{"compound": "ScSi", "space_group": "Cmcm, #63", "system": "exactly stoichiometric", "method": "RPBE + transition-state theory with r2SCAN vibrations", "remark": "the same calculation in r2SCAN missed its lab check on diffusion in compounds; a lower path may exist", "activation energy for net-transport (not tracer) diffusion of Si along the a axis at 300 °C [eV]": 4.46, "log10 of the mass-transport (non-tracer) diffusion coefficient of Si along the a axis in cm²/s at 100 °C": -59.5, "log10 of the mass-transport (non-tracer) diffusion coefficient of Si along the a axis in cm²/s at 300 °C": -38.4, "log10 of the mass-transport (non-tracer) diffusion coefficient of Si along the a axis in cm²/s at 400 °C": -32.6}
{"compound": "an N dangling bond (backed by two Si) with added H near the interface of Si3N4 on Si(001)", "system": "1.4 Å into the amorphous Si3N4 from interface 2", "method": "r²SCAN", "remark": "one site in one model; a lower structure may be missing; not checked against measurements", "energy required to remove H as a free atom with EF at the top of the Si valence band [eV]": 4.20, "energy gained on binding a free hydrogen atom when the Fermi level lies at silicon mid-gap [eV]": 3.82, "BE relative to gas-phase atomic H (EC − EF = 0 in Si, positive = favorable binding) [eV]": 3.44}
{"compound": "IrH(CO)4/H2O2 thermal ALD process for Ir on Ir(111)", "system": "doses: 10 Pa for 2 s then 100 Pa for 10 s, with 5 s purges", "method": "a mean-field microkinetic model on RPBE//rev-vdW-DF2 (worse than guessing on published processes)", "remark": "this model missed its lab check; the model has no sink for the precursor's carbon, so any that stays limits growth", "bottom of the ALD process temperature window, scan of 50–400 °C [°C]": 50}
{"compound": "metathesis reaction RhCl(CO)2 + SiH2I2 → RhI(CO)2 + SiH2ClI in the gas phase", "method": "transition-state theory with Eckart tunneling on ωB97M-V//ωB97X-D3(BJ)", "remark": "not checked against measurements; overstated, as the saddle lies below the reactants", "log10 rate constant (cm3 molecule-1 s-1, 100 °C, high-P limit)": -9.7, "log10 rate constant (cm3 molecule-1 s-1, 200 °C, high-P limit)": -10.0, "log10 rate constant (cm3 molecule-1 s-1, 300 °C, high-P limit)": -10.8, "log10 rate constant (cm3 molecule-1 s-1, 400 °C, high-P limit)": -11.5}
{"compound": "SiGe (F-43m) with Ga on 1.56% of the Ge sites (3.7×10²⁰ cm⁻³)", "system": "ordered alloy, periodic array of neutral dopants, at the undoped r2SCAN lattice, no spin-orbit coupling", "method": "TASK on r2SCAN geometries", "remark": "not checked against measurements", "free-hole-to-acceptor ratio p/NA": 1}
{"compound": "gas-phase dissociation WO2H(OiPr) → WO2H + OiPr", "method": "ωB97M-V//ωB97X-D3(BJ)", "remark": "not checked against measurements", "bond cleavage energy at 0 K [eV]": 5.11}
{"compound": "alpha-Al2O3", "space_group": "R-3c", "system": "interstitial N, charge +1, spin 1, about C1 symmetry", "method": "r2SCAN on HSE06 geometries", "remark": "such values missed their lab check; a lower, rearranged state exists; the ground state is unsure; not corrected for spin contamination", "spin-spin contribution to the zero-field splitting D [MHz]": 33527, "magnitude of the zero-field splitting parameter E (spin-spin contribution only) [MHz]": 189}
{"compound": "gas-phase reaction TiCp(NMe2)3 + H2O → Ti(NMe2)3(OH) + CpH", "method": "transition-state theory on PBE0-D3(BJ)", "remark": "not checked against measurements; the barrier from the reactants' complex may be much higher", "log10 of the pseudo-first-order rate coefficient (s⁻¹) at 200 °C under 100 Pa of the co-reactant": -6.7, "log10 of the pseudo-first-order rate coefficient (s⁻¹) at 300 °C under 100 Pa of the co-reactant": -5.1, "log10 of the pseudo-first-order rate coefficient (s⁻¹) at 400 °C under 100 Pa of the co-reactant": -4.0}
{"compound": "bare Cu(111)", "system": "reaction HfCpCl3 → HfCl3* + C5H5* (HfCpCl3 = trichloro(cyclopentadienyl)hafnium) at a full inhibitor layer of aniline (bound by aniline → C6H6N* + ½ H2; 5.4 per nm²), 1.48 nm² cell, gas at 10 Pa", "method": "transition-state theory on rev-vdW-DF2//r2SCAN+rVV10", "remark": "not checked against measurements; a surface atom is drawn up, over an unknown barrier; from a constrained structure, not a true saddle; with estimated vibrations", "log10 of the surface reaction rate constant relative to the adsorbed state, k in s⁻¹, T = 250 °C": -18.4}
{"compound": "amorphous indium gallium oxide with an atomic In:Ga ratio of 3:1", "system": "O atom (neighbours Ga at 1.85 Å (which has 4 O), In at 2.17 Å (5 O), In at 2.23 Å (6 O), In at 2.56 Å (6 O); 2.81 Å from the defect) at interstitial H (charge -1; as H on metal; nearest metals In at 1.9 Å, In at 2.0 Å, Ga at 2.8 Å, Ga at 3.2 Å and In at 3.4 Å)", "method": "r²SCAN", "remark": "not checked against measurements; a learned potential made the glass; usually not the lowest form at this charge; without the cell's charged background, about 0.2 eV higher per unit of positive charge; with the core hole its sign may differ", "O 1s XPS binding energy shift (initial-state approximation) referenced to the mean of all O sites in the defect-free film [eV]": -0.01, "defect-induced initial-state shift in the O 1s binding energy of the same atom [eV]": -0.28}
{"compound": "amorphous SiO2 with 4.1 OH per nm²", "system": "WCl5 adsorbed on a full inhibitor layer of (dimethylamino)trimethylsilane (bound by SiMe3(NMe2) + H* → SiC3H9* + C2H7N; 2.8 per nm²), 1.45 nm² cell, gas at 10 Pa", "method": "transition-state theory on rev-vdW-DF2//r2SCAN+rVV10", "remark": "not checked against measurements; one patch of a glass that a learned potential made; the slab has a lower form; with estimated vibrations", "log10 of the equilibrium site occupancy (fraction of sites) by the intact molecule at 400 °C, neglecting reactions": -10.4}
{"compound": "vacuum-separated Hf0.5Zr0.5O2 (011) slab containing 8 cation planes and constructed from the non-centrosymmetric orthorhombic structure (space group Pca2_1)", "system": "polar axis c, Hf and Zr in alternate planes, with 1 × (O replaced by N on the positive face and O replaced by F on the negative face) per 37 Å² cell", "method": "r2SCAN+rVV10", "remark": "not checked against measurements", "mean bond length of N bound to 4 cations (inside the film) [Å]": 2.13, "mean Bader charge of N bound to 4 cations (inside the film) [e]": -1.62}